DFT results

r2SCAN+SOC predicts that holes in SrMg2Sb2 (space group P-3m1) (remark: The undoped crystal's own electrons and holes change the coefficient by 10 μV/K or more up to 10¹⁸ per cm³ at 900 K, and the second set's often at heavier doping and lower temperature too. Those values hang on the gap, and on giving electrons and holes the same relaxation time. r2SCAN usually makes a gap too narrow. HSE06 gives these bands a gap of 1.27 eV) has a maximum S²σ/τ at 300 K of 5.1 ×10¹⁰ W/(m K² s), a maximum S²σ/τ at 600 K of 14 ×10¹⁰ W/(m K² s) and a maximum S²σ/τ at 900 K of 25 ×10¹⁰ W/(m K² s).
r2SCAN predicts that RhNbO<sub>4</sub> (space group I4<sub>1</sub>md) (remark: signs depend on the cell's orientation) has a d15 coefficient of -14.3 pC/N, a d31 coefficient of -0.4 pC/N and a d33 coefficient of 2.4 pC/N.
r2SCAN and r2SCAN+rVV10 predicts that MoO<sub>2</sub>(HPO<sub>4</sub>)·H<sub>2</sub>O (space group P2<sub>1</sub>/m) (remark: has imaginary modes) has a high-frequency relative permittivity of 2.89, a refractive index n of 1.70, a birefringence Δn of 0.171, a reflectivity below the band gap of 0.067, an electronic dipole polarizability of 12.7 Å³ per formula unit and a highest LO frequency of the IR-active modes of 3752 cm^-1.
r2SCAN predicts that La<sub>2</sub>Rh<sub>3</sub>Sn<sub>5</sub> (space group Ibam) has a maximum phonon wavenumber of 227 cm^-1, an average phonon frequency ⟨ω⟩ of 125 cm^-1, a Debye temperature θ<sub>D</sub> from the average phonon frequency of 239 K, a largest frequency gap in the phonon band structure of 17 cm^-1, a vibrational zero-point energy of 23.2 meV per atom and a specific isochoric heat capacity c<sub>v</sub> at T = 298 K of 0.204 J/g·K.